Computed values

Formula, Symmetry, Case, Functional, Work function Φ [eV]
HfWTe8(100) surface, No. 89, 19.8 Å thin film, RPBE, 4.74